DFT results

Compound, System, Functional, Remark, Result
isolated Ar⁰–Re⁰ atom pair, "lowest electronic state found, classical scattering by the repulsive part of the potential, Re striking Ar at rest, by laboratory energy", scalar-relativistic r2SCAN, not checked against measurements, S_n(E = 566 eV) 698 eV Å²; S_n(E = 1698 eV) 1300 eV Å²; S_n(E = 5661 eV) 2340 eV Å²; S_n(E = 16984 eV) 3620 eV Å²
isolated Kr⁰–Pt⁰ atom pair, "lowest electronic state found, classical scattering by the repulsive part of the potential, Pt striking Kr at rest, by laboratory energy", scalar-relativistic r2SCAN, not checked against measurements, S_n(E = 333 eV) 694 eV Å²; S_n(E = 998 eV) 1370 eV Å²; S_n(E = 3328 eV) 2630 eV Å²; S_n(E = 9984 eV) 4340 eV Å²